Simulation summary

- monoclinic Rb2LiYCl6 in P2_1/c: r2SCAN+rVV10 nearest-neighbour Li–Cl distance 2.54 Å, nearest-neighbour Y–Cl distance 2.62 Å, nearest-neighbour Rb–Cl distance 3.34 Å
- MoNi6Ga in P4/mmm: DFT-r2SCAN hyperbolic spectral bandwidth Δ(ħω) 0.00 eV, average interband contribution to Im(ε) in the 800–2500 nm range 58
- hexagonal ZnHf4N3 in P6_3/mmc: DFT-r2SCAN wavelength at the reflectance minimum 510 nm, reflectance R(λ_dip) 57 %
- tetragonal BaLa2Ta2N6 in I4/mmm: DFT-r2SCAN colour parameter L* 60, CIELAB a* -3, b* -1, C* value in CIELAB color space 3
- orthorhombic TlBa2SbS5 in Cmc2_1: r2SCAN+rVV10 number of electrons in occupied 6s states per Tl atom 1.2, occupied Tl 6s band center relative to the valence band maximum -6.91 eV, number of electrons in occupied 6p states per Tl atom 1.5, number of electrons in occupied 5p states per Ba atom 6.0, occupied Ba 5p band center relative to the valence band maximum -12.42 eV, number of electrons in occupied 5s states per Sb atom 1.9
- tetragonal Zr4FeZn3 in P4/mmm: DFT-r2SCAN (ρλ)_max (worst transport axis) 85.0 ×10⁻¹⁶ Ω m²
- Sr2SnS4 in Ama2: r2SCAN+rVV10 B/G ratio 1.94, v_l 4.12 km s⁻¹, transverse elastic wave velocity v_t 2.28 km s⁻¹, average sound velocity 2.54 km s⁻¹, Θ_D 253 K, theoretical minimum κ_L 0.54 W/(m K)
- rhombohedral Sc2VAl3 in R-3m: DFT-r2SCAN (ρλ)_max (worst transport axis) 94.4 ×10⁻¹⁶ Ω m²